the aqueous equilibrium [Co(NH3)5(H2O)]³⁺ + NH3 ⇌ [Co(NH3)6]³⁺ + H2O by ωB97M-V/SMD//B3LYP-D4 with 12 explicit outer waters plus a DLPNO-CCSD(T) correction found without them (remark: the same calculation in ωB97M-V/SMD missed its lab check; the method's mean absolute error on like measurements is 2.3 log units) → log10 of the association constant at 25 °C 6.4
[Al(H2O)6]³⁺ + C2H4NO2⁻ ⇌ [Al(C2H5NO2)(OH)(H2O)4]²⁺ + H2O in water, ligand, in any protonation state: glycinate by ωB97M-V/SMD//B3LYP-D4 with no outer waters (remark: this method missed its lab check; the method's mean absolute error on like measurements is 8.1 log units) → log10 of the association constant at 25 °C 19.1, ΔG°_rxn(25 °C) -109.1 kJ/mol
aqueous equilibrium [Mn(H2O)6]²⁺ + C2H4O7P2⁴⁻ ⇌ [Mn(C2H4O7P2)(H2O)4]²⁻ + 2 H2O, ligand, in any protonation state: 1-hydroxyethane-1,1-diphosphonate by PBE0-D3(BJ)/SMD//B3LYP-D4 with no outer waters (remark: the same calculation in ωB97M-V/SMD missed its lab check; the method's mean absolute error on like measurements is 8.8 log units) → log10 of the association constant at 25 °C 29.2
coordination of the CN⁻ anion to [Fe(CN)(H2O)5]⁺ in water to yield neutral [Fe(CN)2(H2O)4] and release one H2O, ligand, in any protonation state: cyanide by ωB97M-V/SMD//B3LYP-D4 with no outer waters (remark: this method missed its lab check; the method's mean absolute error on like measurements is 8.1 log units) → log10 of the association constant at 25 °C 7.1, ΔG°_rxn(25 °C) -40.3 kJ/mol
the aqueous equilibrium [Bi(H2O)8]³⁺ + C2O4²⁻ ⇌ [Bi(C2O4)(H2O)6]⁺ + 2 H2O, ligand, in any protonation state: oxalate by ωB97M-V/C-PCM//B3LYP-D4 with no outer waters (remark: the same calculation in ωB97M-V/SMD missed its lab check) → log10 of the association constant at 25 °C 32.5
the aqueous equilibrium [PtCl2(H2O)2] + Cl⁻ ⇌ [PtCl3(H2O)]⁻ + H2O by DLPNO-CCSD(T)/CBS//B3LYP-D4 plus ωB97M-V/SMD solvation with no outer waters (remark: the same calculation in ωB97M-V/SMD missed its lab check; the method's mean absolute error on like measurements is 9.5 log units) → log10 of the association constant at 25 °C 12.2
the aqueous equilibrium [GeCl5(H2O)]⁻ + Cl⁻ ⇌ [GeCl6]²⁻ + H2O by ωB97M-V/SMD//B3LYP-D4 with 12 explicit outer waters plus a DLPNO-CCSD(T) correction found without them (remark: the same calculation in ωB97M-V/SMD missed its lab check; the method's mean absolute error on like measurements is 2.3 log units) → log10 of the association constant at 25 °C -5.2
[Mn(H2O)6]²⁺ + HPO4²⁻ = [Mn(HPO4)(H2O)5] + H2O (aqueous), ligand, in any protonation state: phosphate by PBE0-D3(BJ)/SMD//B3LYP-D4 with 12 explicit outer waters (remark: the same calculation in ωB97M-V/SMD missed its lab check; the method's mean absolute error on like measurements is 2.2 log units) → log10 of the association constant at 25 °C 4.3